Calculated properties

When monoclinic Sr2La2MgRu3O12 (space group P2_1/c, No. 14) is calculated with r2SCAN, the DOS at EF is 0.14 per eV per atom.

When Ca2Au3ZnAl4 (space group P-4m2) is calculated with r2SCAN, the DOS at EF is 0.40 per eV per atom.

We ran r2SCAN on tetragonal Y2VPd9 (space group P4/mmm, No. 123) and found that its DOS at EF is 0.36 per eV per atom.

When orthorhombic ScZrRu (space group Ima2, No. 46) is calculated with r2SCAN, the DOS at EF is 0.97 per eV per atom.

We ran r2SCAN on Y7Co2S2 (space group Imm2) and found that its DOS at EF is 0.58 per eV per atom.

We ran r2SCAN on tetragonal FePd6Au (space group P4/mmm, No. 123) and found that its DOS at EF is 0.77 per eV per atom.

We ran r2SCAN on orthorhombic Fe (space group Cmcm, No. 63) and found that its DOS at EF is 0.75 per eV per atom.

We ran r2SCAN+rVV10 on monoclinic Zr2VTe4 (space group C2/m, No. 12) and found that its DOS at EF is 0.37 per eV per atom.

When Hf2Zr2N3 (space group C2/m) is calculated with r2SCAN, the DOS at EF is 0.35 per eV per atom.

We ran r2SCAN on Ti2FeNi (space group P4/mmm) and found that its DOS at EF is 0.92 per eV per atom.

When Ti2PtCu3 (space group Fddd) is calculated with r2SCAN, the DOS at EF is 0.44 per eV per atom.

We ran r2SCAN on tetragonal YSc2AuC (space group P4/mmm, No. 123) and found that its DOS at EF is 0.57 per eV per atom.

We ran r2SCAN on rhombohedral Rb2Hg3ZnF12 (space group R-3m, No. 166) and found that its DOS at EF is 0.26 per eV per atom.

When tetragonal Mg2RhPt (space group P4/mmm, No. 123) is calculated with r2SCAN, the DOS at EF is 0.30 per eV per atom.

When orthorhombic V7C3 (space group Pnma, No. 62) is calculated with r2SCAN, the DOS at EF is 0.60 per eV per atom.

When hexagonal Th7Ni3 (space group P6_3mc, No. 186) is calculated with r2SCAN, the DOS at EF is 1.08 per eV per atom.

We ran r2SCAN on Ca3Pt8As (space group R3m) and found that its DOS at EF is 0.44 per eV per atom.

We ran r2SCAN on monoclinic Sr8CuAu2 (space group C2/m, No. 12) and found that its DOS at EF is 0.84 per eV per atom.

We ran r2SCAN on La5Sn3N (space group C2/m) and found that its DOS at EF is 0.27 per eV per atom.

We ran r2SCAN on Hf4Ni2SbP (space group Pm) and found that its DOS at EF is 0.61 per eV per atom.

When tetragonal MgCo2Al3 (space group P4/mmm, No. 123) is calculated with r2SCAN, the DOS at EF is 0.33 per eV per atom.

We ran r2SCAN on PtAlSi (space group F-43m) and found that its DOS at EF is 0.30 per eV per atom.

When tetragonal NiPtO4 (space group I4_1md, No. 109) is calculated with r2SCAN+U, the DOS at EF is 0.37 per eV per atom.

When Ti3Mn2Al (space group P4/mmm) is calculated with r2SCAN, the DOS at EF is 0.43 per eV per atom.